Relaxed structures from a DFT study of As on Mg's site in MgZn7Se8 (F-43m)

They can include metastable forms and reference structures, such as a clean host or a free molecule. Learned potentials proposed many of the starting structures, and made any amorphous part.

A periodic cell (AsMg3Se32Zn28, charge +3), relaxed in r2SCAN:
64
Lattice="0 11.4043 0 -11.4043 0 0 0 0 11.4043" pbc="T T T"
As -0.005 11.398 0.005
Zn -2.906 2.905 0.112
Zn -8.496 8.496 0.111
Se -10.015 1.387 1.368
Se -4.301 1.428 1.426
Se -7.182 4.219 1.441
Se -1.427 4.306 1.426
Se -9.975 7.102 1.426
Se -7.096 9.975 1.425
Se -1.393 10.009 1.393
Se -4.223 7.18 1.457
Zn -2.913 0.11 2.913
Zn -5.719 2.872 2.867
Zn -0.113 2.905 2.905
Zn -8.531 5.681 2.864
Zn -2.876 5.707 2.874
Zn -11.294 8.489 2.911
Zn -5.697 8.526 2.874
Zn -8.497 11.292 2.902
Se -7.184 1.455 4.209
Se -9.946 4.216 4.209
Se -1.458 7.179 4.222
Se -4.222 9.943 4.222
Se -1.428 1.429 4.301
Se -4.279 4.273 4.278
Se -7.128 7.12 4.277
Se -9.972 9.973 4.297
Mg -5.7 0.013 5.699
Zn -8.53 2.869 5.682
Zn -2.869 2.872 5.719
Mg -11.388 5.702 5.699
Zn -5.698 5.7 5.697
Zn -8.529 8.532 5.716
Zn -2.874 8.526 5.696
Zn -11.399 11.403 5.702
Se -9.968 1.434 7.094
Se -7.118 4.283 7.115
Se -4.278 7.12 7.126
Se -1.426 9.976 7.096
Se -4.21 1.454 7.184
Se -1.444 4.219 7.181
Se -9.946 7.192 7.184
Se -7.181 9.955 7.182
Zn -8.495 0.115 8.494
Zn -11.287 2.905 8.495
Zn -5.684 2.871 8.528
Zn -8.529 5.716 8.527
Zn -2.866 5.683 8.531
Zn -5.714 8.532 8.529
Zn -0.112 8.497 8.496
Zn -2.903 11.292 8.496
Se -4.21 4.216 9.945
Se -7.185 7.192 9.944
Se -7.094 1.434 9.966
Se -1.37 1.389 10.014
Se -9.965 4.306 9.965
Se -1.427 7.102 9.974
Se -10.013 10.032 10.013
Se -4.297 9.973 9.972
Zn -8.497 2.904 11.285
Zn -2.909 8.491 11.295
Zn -11.399 5.695 11.398
Mg -5.699 5.702 11.386
Zn -5.703 11.402 11.397

A periodic cell (AsMg3Se32Zn28, charge +1), relaxed in r2SCAN with forces of up to 0.14 eV/Å left:
64
Lattice="0 11.4043 0 -11.4043 0 0 0 0 11.4043" pbc="T T T"
Zn -2.915 2.89 0.037
Zn -8.515 8.49 0.038
Se -4.308 1.427 1.421
Se -7.16 4.245 1.449
Se -1.438 4.275 1.427
Se -9.978 7.097 1.422
Se -4.228 7.176 1.443
Se -7.129 9.965 1.428
Se -1.449 9.954 1.436
Se -9.895 1.508 1.55
Zn -2.868 5.708 2.846
Zn -5.696 8.534 2.848
Zn -2.882 0.053 2.864
Zn -5.726 2.859 2.863
Zn -0.045 2.889 2.901
Zn -8.545 5.678 2.864
Zn -11.351 8.522 2.865
Zn -8.514 11.358 2.902
Se -1.462 7.174 4.215
Se -4.231 9.944 4.215
Se -1.435 1.426 4.288
Se -7.166 1.464 4.256
Se -9.941 4.239 4.255
Se -4.282 4.282 4.263
Se -7.124 7.123 4.264
Se -9.977 9.969 4.29
Zn -8.57 2.835 5.721
Zn -2.878 2.862 5.701
Zn -5.72 5.685 5.692
Mg -0.006 5.712 5.687
Zn -8.544 8.526 5.705
Zn -2.868 8.538 5.683
Mg -5.694 11.398 5.688
Zn -0.021 11.384 5.707
Se -10.001 1.408 7.127
Se -7.138 4.268 7.122
Se -1.471 4.251 7.143
Se -4.286 7.12 7.104
Se -7.157 9.937 7.145
Se -1.444 9.963 7.121
Se -4.26 1.468 7.153
Se -9.94 7.145 7.156
Zn -8.536 0.009 8.515
Zn -5.73 2.842 8.548
Zn -11.402 2.874 8.515
Zn -8.565 5.674 8.55
Zn -2.878 5.691 8.532
Zn -5.716 8.529 8.533
Zn -0.044 8.498 8.51
Zn -2.91 11.364 8.509
Se -1.558 1.508 9.892
Se -4.263 4.241 9.927
Se -7.165 7.142 9.927
Se -9.899 9.85 9.894
Se -7.142 1.411 9.975
Se -9.995 4.262 9.976
Se -1.433 7.104 9.965
Se -4.301 9.972 9.965
Zn -2.88 8.525 11.335
As -11.375 0.032 11.369
Zn -8.535 2.87 11.375
Mg -5.697 5.709 11.398
Zn -0.016 5.68 11.401
Zn -5.725 11.389 11.4

A periodic cell (AsMg3Se32Zn28, charge -1), relaxed in r2SCAN with forces of up to 0.11 eV/Å left:
64
Lattice="0 11.4043 0 -11.4043 0 0 0 0 11.4043" pbc="T T T"
Zn -5.716 0.006 0.036
Zn -11.398 5.685 0.036
Zn -8.575 2.823 0.103
Zn -2.882 2.897 0.068
Mg -5.646 5.756 0.085
Zn -8.501 8.522 0.062
Se -4.132 7.272 1.349
Se -9.98 1.422 1.425
Se -4.28 1.437 1.474
Se -7.139 4.266 1.48
Se -1.415 4.288 1.463
Se -9.962 7.12 1.469
Se -7.116 9.989 1.462
Se -1.565 9.832 1.798
Zn -8.584 0.083 2.821
Zn -11.305 2.829 2.82
Zn -2.884 5.804 2.791
Zn -5.598 8.52 2.792
Zn -5.703 2.885 2.89
Zn -8.52 5.7 2.892
Zn -2.853 0.094 2.982
Zn -11.311 8.531 2.984
Se -7.163 1.481 4.256
Se -1.375 1.488 4.327
Se -9.915 4.238 4.264
Se -4.247 4.328 4.26
Se -1.449 7.139 4.3
Se -7.072 7.154 4.26
Se -9.923 10.02 4.327
Se -4.257 9.958 4.295
Zn -11.4 0.007 5.738
Zn -8.539 2.853 5.735
Zn -2.831 2.903 5.687
Zn -5.68 5.718 5.699
Mg -0.001 5.653 5.711
Zn -8.501 8.567 5.685
Zn -2.832 8.572 5.725
Mg -5.747 11.401 5.708
Se -4.304 1.534 7.084
Se -7.107 4.292 7.135
Se -9.868 7.097 7.084
Se -4.267 7.135 7.147
Se -9.966 1.434 7.17
Se -1.455 4.235 7.199
Se -7.165 9.943 7.194
Se -1.413 9.988 7.153
Zn -2.954 0.053 8.46
Zn -11.348 8.445 8.461
Zn -8.553 0.009 8.599
Zn -11.389 2.843 8.605
Zn -5.723 2.855 8.586
Zn -8.548 5.674 8.585
Zn -2.877 5.679 8.573
Zn -5.723 8.525 8.574
Se -1.632 1.546 9.866
Se -1.36 7.064 9.914
Se -9.855 9.771 9.863
Se -4.338 10.042 9.913
Se -7.135 1.44 10.015
Se -9.962 4.265 10.017
Se -4.273 4.254 9.977
Se -7.148 7.126 9.975
Zn -2.295 9.107 10.873
As -0.537 10.865 11.052

A periodic cell (AsMg3Se32Zn28, atomic moments summing to 0.6 μB), relaxed in r2SCAN with forces of up to 0.15 eV/Å left:
64
Lattice="0 11.4043 0 -11.4043 0 0 0 0 11.4043" pbc="T T T"
Zn -8.536 2.865 0.036
Zn -2.944 2.866 0.044
Mg -5.683 5.72 0.007
Zn -0.025 5.671 0.005
Zn -8.536 8.458 0.044
Zn -2.802 8.599 0.041
Zn -5.73 11.377 0.004
Se -4.312 1.397 1.44
Se -1.464 4.263 1.438
Se -10.004 7.089 1.438
Se -7.14 9.939 1.436
Se -1.364 10.039 1.357
Se -7.136 4.267 1.472
Se -4.224 7.178 1.456
Se -9.861 1.541 1.622
Zn -0.052 8.589 2.792
Zn -2.814 11.345 2.795
Zn -5.726 2.832 2.866
Zn -0.065 2.876 2.915
Zn -8.568 5.678 2.866
Zn -2.885 5.703 2.87
Zn -5.701 8.519 2.868
Zn -8.528 11.335 2.913
Se -1.471 7.175 4.216
Se -4.229 9.93 4.218
Se -1.455 1.401 4.288
Se -7.171 1.45 4.268
Se -9.951 4.233 4.268
Se -4.296 4.261 4.28
Se -7.139 7.107 4.281
Se -10 9.948 4.289
Zn -8.578 2.824 5.727
Zn -2.879 2.832 5.707
Zn -5.728 5.673 5.709
Mg -0.017 5.718 5.673
Zn -8.568 8.525 5.707
Zn -2.879 8.522 5.691
Mg -5.685 11.386 5.673
Zn -0.025 11.377 5.706
Se -10.006 1.397 7.138
Se -7.149 4.254 7.137
Se -1.483 4.262 7.123
Se -4.297 7.107 7.121
Se -7.14 9.921 7.123
Se -1.453 9.948 7.129
Se -4.28 1.453 7.155
Se -9.948 7.122 7.153
Zn -0.036 2.863 8.521
Zn -2.88 5.678 8.55
Zn -0.065 8.46 8.517
Zn -2.939 11.337 8.518
Zn -8.54 11.367 8.521
Zn -5.74 2.821 8.564
Zn -8.581 5.663 8.565
Zn -5.724 8.524 8.55
Se -1.632 1.54 9.844
Se -9.861 9.769 9.844
Se -4.284 4.236 9.934
Se -7.166 7.119 9.934
Se -7.161 1.401 9.991
Se -10 4.241 9.991
Se -1.457 7.093 9.989
Se -4.307 9.945 9.989
As -10.97 0.433 10.96

A periodic cell (AsMg3Se32Zn28, charge +2, atomic moments summing to 0.7 μB), relaxed in r2SCAN:
64
Lattice="0 11.4043 0 -11.4043 0 0 0 0 11.4043" pbc="T T T"
Zn -2.896 2.893 0.077
Zn -8.511 8.508 0.077
Se -4.297 1.429 1.426
Se -7.168 4.231 1.446
Se -1.427 4.296 1.427
Se -9.972 7.105 1.428
Se -7.105 9.973 1.429
Se -1.443 9.96 1.443
Se -9.948 1.454 1.456
Se -4.226 7.174 1.454
Zn -2.895 0.08 2.895
Zn -5.714 2.869 2.865
Zn -0.077 2.892 2.895
Zn -8.531 5.684 2.864
Zn -2.87 5.703 2.868
Zn -11.323 8.509 2.894
Zn -5.694 8.529 2.868
Zn -8.511 11.325 2.895
Se -7.172 1.458 4.223
Se -9.943 4.228 4.224
Se -1.455 7.173 4.224
Se -4.227 9.945 4.225
Se -1.428 1.43 4.297
Se -4.278 4.277 4.276
Se -7.122 7.121 4.276
Se -9.97 9.972 4.296
Mg -5.697 0.008 5.697
Zn -8.532 2.867 5.688
Zn -2.867 2.87 5.713
Mg -11.393 5.705 5.697
Zn -5.699 5.699 5.697
Zn -8.53 8.532 5.713
Zn -2.869 8.53 5.692
Zn -11.401 11.402 5.706
Se -9.968 1.434 7.105
Se -7.118 4.282 7.116
Se -4.277 7.121 7.121
Se -1.429 9.973 7.104
Se -4.224 1.458 7.172
Se -1.448 4.231 7.168
Se -9.943 7.177 7.174
Se -7.17 9.953 7.169
Zn -8.513 0.074 8.512
Zn -11.329 2.891 8.512
Zn -5.691 2.867 8.531
Zn -8.532 5.708 8.531
Zn -2.866 5.685 8.531
Zn -5.713 8.533 8.53
Zn -0.077 8.508 8.51
Zn -2.895 11.325 8.51
Se -1.457 1.456 9.947
Se -4.225 4.228 9.942
Se -7.175 7.178 9.942
Se -9.948 9.946 9.948
Se -7.106 1.435 9.968
Se -9.967 4.296 9.967
Se -1.429 7.106 9.971
Se -4.296 9.972 9.97
Zn -8.512 2.891 11.329
Zn -2.894 8.509 11.323
As 0.001 0.001 11.403
Zn -11.401 5.694 11.399
Mg -5.697 5.705 11.392
Zn -5.707 11.402 11.399

A periodic cell (AsMg7Se64Zn56, charge +3), relaxed in r2SCAN:
128
Lattice="-11.4043 0 11.4043 0 11.4043 11.4043 -11.4043 11.4043 0" pbc="T T T"
Zn -2.924 2.927 0.118
Zn -8.48 8.483 0.12
Zn -2.922 0.123 2.923
Zn -5.73 2.874 2.872
Zn -0.119 2.927 2.925
Zn -8.53 5.675 2.872
Zn -2.871 5.732 2.871
Zn -11.283 8.484 2.922
Zn -5.672 8.533 2.871
Zn -8.479 11.288 2.925
Se -4.274 4.276 4.275
Se -7.125 7.127 4.276
Se -9.976 9.98 4.313
Se -12.824 12.828 4.312
Zn -8.531 2.873 5.672
Zn -2.871 2.874 5.73
Zn -5.701 5.702 5.702
Zn -8.531 8.533 5.73
Zn -2.871 8.533 5.672
Zn -14.248 8.564 5.723
Zn -8.56 14.253 5.723
Zn -11.401 11.407 5.761
Se -7.128 4.275 7.129
Se -4.275 7.128 7.127
Se -12.831 9.976 7.14
Se -9.972 12.835 7.14
Se -9.956 7.161 7.16
Se -7.16 9.958 7.161
Se -15.647 12.851 7.159
Se -12.85 15.647 7.161
Zn -8.484 0.124 8.484
Zn -11.283 2.923 8.482
Zn -5.672 2.873 8.531
Zn -8.532 5.733 8.532
Zn -2.871 5.675 8.531
Zn -5.73 8.533 8.531
Zn -0.12 8.483 8.48
Zn -2.924 11.288 8.478
Zn -14.248 5.728 8.558
Zn -17.087 8.565 8.559
Zn -11.394 8.565 8.561
Zn -14.245 11.417 8.562
Zn -8.561 11.399 8.562
Zn -11.412 14.249 8.563
Zn -5.723 14.254 8.559
Zn -8.56 17.091 8.56
Se -9.946 9.948 9.947
Se -12.858 12.86 9.949
Se -9.981 4.312 9.981
Se -12.833 7.141 9.974
Se -7.158 7.16 9.958
Se -15.668 9.975 9.975
Se -4.311 9.981 9.977
Se -18.494 12.828 9.982
Se -7.139 12.836 9.973
Se -15.645 15.647 9.957
Se -9.973 15.669 9.974
Se -12.828 18.495 9.979
Zn -8.483 2.922 11.283
Zn -2.921 8.485 11.284
As -11.4 0.012 11.399
Zn -11.403 5.766 11.403
Zn -14.247 8.565 11.413
Zn -8.56 8.565 11.395
Zn -17.047 11.407 11.405
Mg -11.402 11.403 11.404
Zn -5.76 11.407 11.402
Zn -14.244 14.248 11.395
Zn -8.563 14.249 11.413
Mg -17.104 17.106 11.414
Zn -11.403 17.051 11.403
Se -12.825 4.311 12.825
Se -9.973 7.141 12.834
Se -18.495 9.981 12.831
Se -7.139 9.976 12.832
Se -21.42 12.784 12.796
Se -15.667 12.835 12.834
Se -4.311 12.829 12.825
Se -12.832 15.669 12.833
Se -9.978 18.495 12.829
Se -12.776 21.428 12.78
Se -15.647 7.16 12.85
Se -12.859 9.948 12.86
Se -9.947 12.86 12.859
Se -18.589 15.624 12.872
Se -7.16 15.647 12.851
Se -15.622 18.59 12.872
Zn -8.558 5.727 14.248
Zn -11.412 8.565 14.247
Zn -5.722 8.564 14.248
Zn -14.245 11.399 14.245
Zn -8.561 11.417 14.246
Zn -11.394 14.249 14.244
Zn -17.085 14.253 14.247
Zn -14.247 17.09 14.247
Se -12.849 7.159 15.648
Se -15.645 9.957 15.646
Se -18.584 12.876 15.627
Se -7.158 12.85 15.648
Se -21.337 15.627 15.626
Se -9.956 15.647 15.646
Se -12.871 18.59 15.624
Se -15.622 21.341 15.623
Se -9.974 9.976 15.668
Se -12.834 12.835 15.667
Se -15.682 15.685 15.682
Se -18.529 18.532 15.683
Zn -11.405 11.407 17.046
Zn -8.559 8.565 17.087
Mg -17.105 11.409 17.106
Zn -14.247 14.254 17.083
Mg -22.798 17.106 17.107
Zn -17.107 17.11 17.107
Mg -11.411 17.106 17.105
Mg -17.106 22.795 17.107
Se -12.829 9.981 18.495
Se -9.981 12.829 18.495
Se -18.531 15.684 18.531
Se -15.683 18.533 18.53
Se -15.626 12.877 18.584
Se -12.872 15.625 18.588
Se -21.34 18.59 18.588
Se -18.591 21.344 18.592
Se -15.625 15.628 21.337
Se -18.587 18.59 21.341
Se -12.795 12.787 21.419
Se -21.43 21.422 21.432
Mg -17.106 17.107 22.799

A periodic cell (AsMg7Se64Zn56, charge +1), relaxed in r2SCAN:
128
Lattice="-11.4043 0 11.4043 0 11.4043 11.4043 -11.4043 11.4043 0" pbc="T T T"
Zn -2.892 2.896 0.047
Mg -5.701 5.699 0.005
Zn -8.512 8.516 0.037
Zn -2.88 0.061 2.881
Zn -5.721 2.864 2.868
Zn -0.043 2.896 2.894
Zn -8.541 5.687 2.867
Zn -2.865 5.718 2.867
Zn -11.348 8.532 2.874
Zn -5.689 8.54 2.866
Zn -8.519 11.369 2.885
Se -4.279 4.274 4.281
Se -7.127 7.122 4.282
Se -9.971 9.978 4.29
Se -12.828 12.834 4.294
Mg -5.695 0 5.696
Zn -8.55 2.854 5.699
Zn -2.866 2.862 5.721
Mg -11.4 5.706 5.696
Zn -5.706 5.696 5.71
Mg -0.002 5.7 5.704
Zn -8.541 8.539 5.72
Zn -2.86 8.544 5.694
Zn -14.243 8.566 5.699
Zn -11.401 11.405 5.725
Mg -5.7 11.399 5.704
Zn -8.551 14.257 5.709
Se -7.134 4.268 7.136
Se -4.279 7.124 7.13
Se -12.829 9.978 7.133
Se -9.974 12.833 7.132
Se -9.95 7.157 7.164
Se -7.162 9.947 7.163
Se -15.651 12.857 7.165
Se -12.861 15.646 7.163
Zn -8.518 0.034 8.518
Zn -11.368 2.884 8.523
Zn -14.249 5.719 8.549
Zn -2.864 5.688 8.544
Zn -5.718 8.54 8.544
Zn -0.033 8.517 8.515
Zn -17.093 8.56 8.549
Zn -2.882 11.37 8.521
Zn -5.698 2.854 8.55
Zn -8.55 5.708 8.55
Zn -11.4 8.557 8.556
Zn -14.253 11.41 8.557
Zn -8.556 11.403 8.557
Zn -11.408 14.253 8.557
Zn -5.708 14.258 8.553
Zn -8.551 17.103 8.553
Se -9.945 9.946 9.946
Se -12.86 12.86 9.947
Se -15.648 15.642 9.949
Se -9.983 4.282 9.985
Se -12.83 7.133 9.979
Se -7.163 7.157 9.952
Se -15.676 9.977 9.979
Se -4.288 9.98 9.974
Se -18.527 12.822 9.985
Se -7.131 12.833 9.975
Se -9.974 15.677 9.975
Se -12.826 18.519 9.974
Zn -2.874 8.531 11.348
Zn -8.521 2.885 11.368
Zn -11.408 5.723 11.408
Mg -5.694 5.706 11.402
Zn -14.253 8.558 11.409
Zn -8.557 8.557 11.4
As -22.795 11.406 11.397
Zn -17.089 11.401 11.409
Mg -11.404 11.402 11.405
Zn -5.725 11.407 11.403
Zn -14.252 14.252 11.4
Zn -8.557 14.254 11.408
Zn -11.402 17.086 11.404
Se -12.835 4.289 12.837
Se -9.979 7.133 12.831
Se -18.522 9.972 12.836
Se -7.133 9.978 12.83
Se -15.675 12.829 12.831
Se -4.292 12.835 12.831
Se -12.829 15.675 12.83
Se -9.971 18.518 12.83
Se -15.648 7.16 12.861
Se -12.863 9.945 12.863
Se -21.317 12.913 12.911
Se -9.947 12.861 12.861
Se -18.563 15.649 12.865
Se -7.162 15.645 12.862
Se -15.634 18.579 12.855
Se -12.892 21.334 12.89
Zn -8.549 5.719 14.249
Zn -5.699 8.566 14.243
Zn -17.093 14.261 14.25
Zn -14.244 17.112 14.244
Zn -11.409 8.558 14.254
Zn -14.252 11.402 14.252
Zn -8.557 11.41 14.253
Zn -11.4 14.252 14.252
Se -15.645 9.946 15.649
Se -18.559 12.869 15.645
Se -9.948 15.642 15.65
Se -21.338 15.653 15.646
Se -12.854 18.579 15.634
Se -15.634 21.353 15.634
Se -12.859 7.161 15.651
Se -9.978 9.977 15.676
Se -12.83 12.829 15.676
Se -7.164 12.857 15.652
Se -15.671 15.69 15.672
Se -18.522 18.541 15.672
Zn -8.55 8.561 17.093
Zn -11.408 11.402 17.089
Zn -14.25 14.26 17.093
Zn -17.1 17.115 17.099
Se -12.832 9.975 18.527
Se -9.983 12.823 18.528
Se -18.526 15.685 18.528
Se -15.671 18.54 18.522
Se -15.643 12.87 18.563
Se -12.864 15.649 18.564
Se -21.339 18.565 18.558
Se -18.559 21.346 18.56
Se -12.906 12.908 21.324
Se -15.643 15.653 21.341
Se -18.555 18.565 21.342
Se -21.293 21.292 21.295

A periodic cell (AsMg7Se64Zn56, charge -1), relaxed in r2SCAN:
128
Lattice="-11.4043 0 11.4043 0 11.4043 11.4043 -11.4043 11.4043 0" pbc="T T T"
Zn -2.862 2.867 0.031
Zn -8.533 8.541 0.021
Zn -5.708 2.854 2.859
Zn -8.558 5.706 2.855
Zn -11.36 8.547 2.95
Zn -14.271 11.469 2.967
Se -4.276 4.276 4.277
Se -7.13 7.129 4.276
Se -9.935 10.012 4.29
Se -12.794 12.882 4.298
Mg -5.719 0.006 5.724
Zn -8.558 2.85 5.71
Mg -11.399 5.678 5.727
Zn -5.712 5.697 5.697
Mg -0.009 5.667 5.657
Zn -14.244 8.562 5.689
Zn -8.558 8.561 5.705
Zn -11.394 11.417 5.697
Zn -14.252 14.258 5.709
Se -7.133 4.272 7.133
Se -4.279 7.124 7.107
Se -12.82 9.987 7.126
Se -9.957 12.849 7.12
Se -9.939 7.155 7.166
Se -7.164 9.947 7.153
Se -15.653 12.872 7.167
Se -12.86 15.644 7.156
Zn -2.875 5.682 8.532
Zn -5.724 8.529 8.532
Zn -11.398 8.559 8.547
Zn -14.251 11.413 8.547
Zn -8.542 11.422 8.544
Zn -11.388 14.267 8.545
Zn -11.382 2.844 8.582
Zn -14.251 5.705 8.551
Zn -8.557 5.696 8.572
Zn -17.101 8.554 8.551
Zn -19.945 11.425 8.567
Zn -17.116 14.256 8.571
Se -7.156 7.148 9.948
Se -9.935 9.955 9.936
Se -4.341 10.03 9.893
Se -12.851 12.869 9.937
Se -15.657 15.65 9.947
Se -12.774 18.47 9.885
Se -9.968 4.267 9.995
Se -12.825 7.132 9.978
Se -15.675 9.982 9.977
Se -18.539 12.84 9.995
Se -7.114 12.845 9.972
Se -9.961 15.693 9.97
Zn -2.285 9.119 10.83
As -0.522 10.856 11.051
Zn -11.403 5.697 11.405
Zn -14.256 8.555 11.403
Zn -8.534 8.568 11.392
Zn -17.113 11.407 11.403
Mg -11.399 11.407 11.399
Zn -5.703 11.415 11.415
Zn -14.241 14.274 11.392
Zn -8.546 14.264 11.393
Zn -11.397 17.109 11.409
Mg -5.7 17.099 11.408
Mg -17.057 17.152 11.446
Zn -19.983 14.232 11.489
Se -15.556 18.659 12.737
Se -12.817 4.269 12.84
Se -9.968 7.135 12.818
Se -18.542 9.991 12.835
Se -7.113 9.977 12.832
Se -21.405 12.819 12.773
Se -15.673 12.84 12.818
Se -18.542 15.67 12.847
Se -12.83 15.697 12.828
Se -9.983 18.542 12.847
Se -15.649 7.16 12.861
Se -12.86 9.948 12.86
Se -4.274 12.831 12.855
Se -9.938 12.87 12.854
Se -7.164 15.649 12.87
Se -13.041 21.201 13.169
Zn -14.251 5.697 14.246
Zn -17.117 8.56 14.243
Zn -11.392 8.555 14.246
Zn -14.255 11.419 14.245
Zn -8.541 11.408 14.242
Zn -20.011 11.501 14.188
Zn -22.709 14.216 14.195
Zn -17.101 14.283 14.247
Zn -11.403 14.271 14.238
Zn -19.929 17.117 14.244
Zn -14.308 17.203 14.18
Zn -17.012 19.909 14.18
Se -12.863 7.161 15.631
Se -15.646 9.943 15.629
Se -18.563 12.876 15.62
Se -9.943 15.642 15.65
Se -21.328 15.654 15.623
Se -15.662 15.714 15.645
Se -18.495 18.549 15.644
Se -9.969 9.985 15.668
Se -12.821 12.838 15.667
Se -7.167 12.865 15.654
Se -12.858 18.524 15.688
Se -15.685 21.352 15.69
Zn -14.249 8.56 17.09
Zn -8.511 8.558 17.062
Mg -17.138 11.394 17.062
Zn -11.409 11.4 17.097
Zn -19.936 14.276 17.082
Zn -14.251 14.297 17.065
Zn -17.087 17.126 17.081
Se -12.833 9.975 18.513
Se -9.982 12.822 18.537
Se -15.699 12.909 18.465
Se -18.514 15.695 18.514
Se -21.3 18.508 18.459
Se -15.669 18.536 18.535
Se -12.858 15.63 18.582
Se -18.567 21.347 18.572
Zn -14.345 11.442 19.85
Zn -22.766 19.871 19.84
Zn -17.098 14.272 19.937
Zn -19.94 17.116 19.936
Se -21.277 21.215 21.223
Se -12.987 12.903 21.258
Se -15.648 15.649 21.35
Se -18.552 18.554 21.349

A periodic cell (AsMg7Se64Zn56, atomic moments summing to 0.5 μB), relaxed in r2SCAN:
128
Lattice="-11.4043 0 11.4043 0 11.4043 11.4043 -11.4043 11.4043 0" pbc="T T T"
Zn -8.515 8.483 0.043
Zn -2.922 2.889 0.062
Zn -0.063 2.892 2.924
Zn -2.87 5.715 2.869
Zn -5.702 8.542 2.863
Zn -8.527 11.364 2.902
Se -4.285 4.269 4.285
Se -7.135 7.118 4.283
Se -9.989 9.964 4.285
Se -12.851 12.815 4.295
Mg -5.669 0.003 5.67
Mg -11.396 5.728 5.672
Zn -5.709 5.697 5.708
Zn -2.865 8.541 5.699
Zn -14.243 8.562 5.684
Zn -8.556 8.551 5.708
Zn -11.398 11.409 5.709
Mg -5.702 11.398 5.703
Zn -14.266 14.255 5.715
Mg -11.409 17.098 5.701
Se -7.135 4.267 7.136
Se -4.284 7.118 7.134
Se -12.83 9.976 7.131
Se -9.973 12.832 7.132
Se -9.948 7.159 7.164
Se -7.163 9.945 7.162
Se -15.652 12.857 7.169
Se -12.863 15.642 7.164
Zn -11.412 2.887 8.526
Zn -14.252 5.714 8.542
Zn -0.047 8.479 8.512
Zn -17.095 8.553 8.543
Zn -2.904 11.361 8.527
Zn -8.554 5.705 8.555
Zn -5.71 8.55 8.556
Zn -11.404 8.556 8.554
Zn -14.252 11.405 8.555
Zn -8.555 11.403 8.554
Zn -17.112 14.251 8.559
Zn -11.406 14.253 8.555
Zn -14.262 17.097 8.555
Se -9.948 9.945 9.947
Se -12.859 12.857 9.949
Se -15.649 15.638 9.949
Se -9.98 4.274 9.983
Se -12.832 7.129 9.981
Se -7.164 7.159 9.95
Se -15.679 9.975 9.98
Se -4.286 9.961 9.99
Se -18.545 12.823 9.985
Se -7.131 12.832 9.973
Se -9.973 15.674 9.973
Se -12.848 18.515 9.99
As -10.984 0.401 10.99
Zn -11.405 5.709 11.406
Mg -5.669 5.73 11.398
Zn -14.259 8.552 11.408
Zn -8.553 8.558 11.403
Zn -17.103 11.406 11.404
Mg -11.406 11.398 11.407
Zn -5.708 11.41 11.398
Zn -19.927 14.295 11.418
Zn -14.249 14.254 11.403
Zn -8.556 14.254 11.404
Zn -11.397 17.101 11.397
Mg -5.701 17.097 11.409
Zn -14.195 20.018 11.45
Se -12.847 4.293 12.845
Se -9.98 7.131 12.832
Se -18.526 9.966 12.836
Se -7.13 9.977 12.829
Se -15.676 12.826 12.831
Se -12.828 15.677 12.829
Se -9.989 18.516 12.847
Se -12.763 21.455 12.763
Se -15.654 7.159 12.864
Se -12.865 9.941 12.865
Se -4.296 12.816 12.853
Se -9.949 12.857 12.859
Se -7.164 15.642 12.862
Se -18.527 15.683 12.867
Se -15.619 18.591 12.854
Se -21.268 12.976 13.011
Zn -5.685 8.563 14.243
Zn -11.404 14.254 14.249
Zn -14.244 17.124 14.245
Zn -11.448 20.018 14.194
Zn -14.199 22.767 14.198
Zn -8.543 5.715 14.251
Zn -11.409 8.552 14.259
Zn -14.257 11.401 14.257
Zn -8.555 11.406 14.251
Zn -17.095 14.264 14.253
Zn -5.717 14.255 14.265
Zn -8.556 17.097 14.26
Se -15.65 9.94 15.649
Se -9.948 15.637 15.649
Se -12.851 18.59 15.62
Se -15.619 21.354 15.619
Se -12.865 7.158 15.654
Se -9.979 9.976 15.678
Se -12.83 12.826 15.677
Se -18.547 12.869 15.656
Se -7.169 12.856 15.652
Se -21.336 15.663 15.658
Se -15.67 15.689 15.671
Se -18.518 18.538 15.67
Zn -8.544 8.554 17.094
Zn -11.404 11.405 17.102
Zn -19.952 14.257 17.109
Zn -14.253 14.264 17.095
Zn -8.558 14.251 17.11
Zn -17.098 17.113 17.098
Se -12.838 9.966 18.525
Se -9.983 12.822 18.542
Se -15.654 12.869 18.548
Se -18.523 15.681 18.525
Se -12.864 15.68 18.53
Se -21.336 18.542 18.538
Se -15.67 18.538 18.518
Se -18.524 21.342 18.524
Zn -19.923 22.789 19.922
Zn -17.109 14.256 19.953
Zn -19.953 17.101 19.952
Se -21.237 21.174 21.232
Se -13.004 12.969 21.27
Se -15.656 15.662 21.338
Se -18.538 18.543 21.337
